At the DD-r²SCAN level, N on O's site next to Y on Hf's site in HfO2 in Pca21 (in its lowest form at each charge) (remark: not checked against measurements) shows a relaxation volume of the defect with charge 0 of 10.5 Å3, a strain derivative of the formation energy in charge state 0 under tensile biaxial strain in the (001) plane of -162 meV/% and a strain coefficient of the formation energy for uniaxial stress along [100], tension positive, charge state q = 0 of 35 meV/%. At the HSE06 level, Se on Si's site next to Sn on Si's site in diamond cubic Si in Fd-3m (in its lowest form at each charge) shows a ΔV<sub>rel</sub> (q = +2, E<sub>F</sub> = E<sub>V</sub>) of 16.8 Å3, a relaxation volume of the defect with charge +2, electron chemical potential at the CBM of 11.1 Å3, a gradient of formation energy against tensile biaxial strain, (001) plane, charge +2, p-type limit (E<sub>F</sub> at VBM) of -129 meV/%, a strain derivative of the defect formation energy for uniaxial stress along [110] (tensile strain positive), charge state +2, E<sub>F</sub> at the VBM, minimum over defect orientations of -64 meV/% and a maximum strain derivative of the defect formation energy over orientations, uniaxial tension along [110], charge state +2, Fermi level at the VBM of -57 meV/%. According to r2SCAN, a Sn–N defect pair (SnIn–NO) in bixbyite indium oxide in Ia-3 (ground-state structure at each charge state q) (remark: the pair may not be bound; not checked against measurements) has a ΔV<sub>rel</sub> (q = +2, E<sub>F</sub> = E<sub>V</sub>) of 2.0 Å3, a relaxation volume of the defect with charge +2, electron chemical potential at the CBM of 12.8 Å3, a minimum dE_f/dε over defect orientations for biaxial tensile strain in the (001) plane, q = +2, E<sub>F</sub> at the VBM of -108 meV/%, a (dE_f/dε_∥)_max over orientations, (001) biaxial strain, tension positive, q = +2, E<sub>F</sub> = E<sub>VBM</sub> of 102 meV/%, a strain derivative of the defect formation energy for uniaxial stress along [110] (tensile strain positive), charge state +2, E<sub>F</sub> at the VBM, minimum over defect orientations of -56 meV/% and a maximum strain derivative of the defect formation energy over orientations, uniaxial tension along [110], charge state +2, Fermi level at the VBM of 74 meV/%. At the r2SCAN level, a vacancy–S defect pair (VGa–SN) in α-gallium nitride (ground-state structure at each charge state q) (remark: not checked against measurements) shows a ΔV<sub>rel</sub> (q = -1, E<sub>F</sub> = E<sub>V</sub>) of 8.7 Å3, a relaxation volume of the defect with charge -1, electron chemical potential at the CBM of 3.0 Å3, a gradient of formation energy against tensile biaxial strain, (001) plane, charge -1, p-type limit (E<sub>F</sub> at VBM) of -96 meV/%, a strain derivative of the defect formation energy for uniaxial stress along [100] (tensile strain positive), charge state -1, E<sub>F</sub> at the VBM, minimum over defect orientations of -44 meV/% and a maximum strain derivative of the defect formation energy over orientations, uniaxial tension along [100], charge state -1, Fermi level at the VBM of -10 meV/%. At the r2SCAN level, a H–Ga defect pair (H<sub>i</sub>–Ga<sub>Sb</sub>) in gallium antimonide-I (ground-state structure at each charge state q) (remark: not checked against measurements) shows a ΔV<sub>rel</sub> (q = -1, E<sub>F</sub> = E<sub>V</sub>) of 1.2 Å3, a relaxation volume of the defect with charge -1, electron chemical potential at the CBM of -21.4 Å3, a gradient of formation energy against tensile biaxial strain, (001) plane, charge -1, p-type limit (E<sub>F</sub> at VBM) of -4 meV/%, a strain derivative of the defect formation energy for uniaxial stress along [110] (tensile strain positive), charge state -1, E<sub>F</sub> at the VBM, minimum over defect orientations of -8 meV/% and a maximum strain derivative of the defect formation energy over orientations, uniaxial tension along [110], charge state -1, Fermi level at the VBM of 4 meV/%. At the HSEsol level, Ge on Al's site next to Mg on Al's site in wurtzite AlN in P63mc (in its lowest form at each charge) (remark: not checked against measurements) shows a relaxation volume of the defect with charge 0 of 4.8 Å3, a strain derivative of the formation energy in charge state 0 under tensile biaxial strain in the (001) plane of -100 meV/%, a dE_f/dε for uniaxial stress ∥ [100] (ε > 0 in tension, q = 0, min. over orientations) of -40 meV/% and a dE_f/dε for uniaxial stress ∥ [100] (ε > 0 in tension, q = 0, max. over orientations) of -33 meV/%. At the r2SCAN level, a vacancy–Cl defect pair (VO–ClO) in cubic yttrium oxide (in the lowest-energy configuration along its migration path) (remark: a rival form or path lies close; not checked against measurements) shows a ΔV<sub>rel</sub> (q = +1, E<sub>F</sub> = E<sub>V</sub>) of 14.2 Å3 and a relaxation volume of the defect with charge +1, electron chemical potential at the CBM of 18.6 Å3. At the r2SCAN level, the bound H–vacancy pair, with the vacancy on the N site, in Nb<sub>4</sub>N<sub>3</sub> in I4/mmm (energetically most favorable N site, H adjacent to 6 Nb) (remark: rough, from a coarse k-mesh) shows a relaxation volume ΔV<sub>rel</sub> of -1.4 Å3.